{"formula": "reaction Co(Me-amd)2* → Co(CH3NC(CH3)NCH2)(Me-amd)* + H* on Co/Si-terminated CoSi(100) precovered with 6.4 Cl per nm²", "case": "1.56 nm² cell, Me-amd: N,N'-dimethylacetamidinate", "xc": "r²SCAN+rVV10//rev-vdW-DF2", "remark": "the same calculation in rev-vdW-DF2 missed its lab check on clean surfaces' barriers; the barrier may be far too high, as the path may not begin at the reactant's lowest pose; the surface itself rearranges; the layer rearranges into a higher form than its reference, and a lower one may exist; the barrier may be too low, as DFT didn't follow the whole path; the clean surface was searched harder than the layer; the slab's lower magnetic state isn't used; may be bound too weakly, as this method favours another spin", "energy of the transition state less that on the clean surface, both relative to the gas [eV]": 2.39}
{"formula": "surface reaction Mo((CH3)3CN)2(N(CH3)2)2* -> Mo((CH3)3CN)(N(CH3)2)2* + (CH3)3CN* on NH/Mo(321) at 9.0 NH per nm²", "case": "1.67 nm² surface supercell", "xc": "rev-vdW-DF2", "remark": "this method missed its lab check on clean surfaces' barriers; the barrier may be far too high, as the path may not begin at the reactant's lowest pose; the layer rearranges into a higher form than its reference, and a lower one may exist; the search may have missed a lower arrangement of the layer; DFT didn't follow the whole path; the clean surface's value is doubtful", "energy of the transition state less that on the clean surface, both relative to the gas [eV]": 4.83}
{"formula": "the reaction SiCl4* → SiCl3* + Cl* on Si-terminated Mo3Si(110) precovered with 5.9 I per nm²", "case": "1.35 nm² cell", "xc": "optB88-vdW//rev-vdW-DF2", "remark": "the same calculation in rev-vdW-DF2 missed its lab check on clean surfaces' barriers; the layer rearranges into a higher form than its reference, and a lower one may exist; DFT didn't follow the whole path; the clean surface's value is doubtful", "energy of the transition state less that on the clean surface, both relative to the gas [eV]": 2.48}
{"formula": "reaction Ru(CH2CHCHCH2)(PhEt)* + O* → Ru(CH2CHCHCH)(PhEt)* + OH* on Ru(10-15) precovered with 5.9 O per nm²", "case": "1.69 nm² cell, PhEt: ethylbenzene", "xc": "optB88-vdW//rev-vdW-DF2", "remark": "the same calculation in rev-vdW-DF2 missed its lab check on clean surfaces' barriers; the layer rearranges into a higher form than its reference, and a lower one may exist; the search may have missed a lower arrangement of the layer; the clean surface's cell may differ in width", "energy of the transition state less that on the clean surface, both relative to the gas [eV]": 1.25}
{"formula": "the reaction NH3* → NH2* + H* on Ir(211) precovered with 1.6 (EtCp) per nm²", "case": "1.82 nm² cell", "xc": "r²SCAN+rVV10//rev-vdW-DF2", "remark": "the same calculation in rev-vdW-DF2 missed its lab check on clean surfaces' barriers; the clean surface's cell may differ in width", "energy of the transition state less that on the clean surface, both relative to the gas [eV]": 0.39}
{"formula": "the reaction N2H4* → NH2NH* + H* on Rh(111) precovered with 1.3 (Cp) per nm²", "case": "1.57 nm² cell", "xc": "optB88-vdW//rev-vdW-DF2", "remark": "the same calculation in rev-vdW-DF2 missed its lab check on clean surfaces' barriers; the clean surface's cell may differ in width", "energy of the transition state less that on the clean surface, both relative to the gas [eV]": 0.17}
{"formula": "reaction Pt(CH3)2(CO)2* → Pt(CH3)2(CO)* + CO* on Si-terminated PtSi(011) (axes b < a < c) precovered with 5.7 Cl per nm²", "case": "1.58 nm² surface supercell", "xc": "rev-vdW-DF2", "remark": "this method missed its lab check on clean surfaces' barriers; it binds differently on the clean surface", "energy of the transition state less that on the clean surface, both relative to the gas [eV]": 1.70}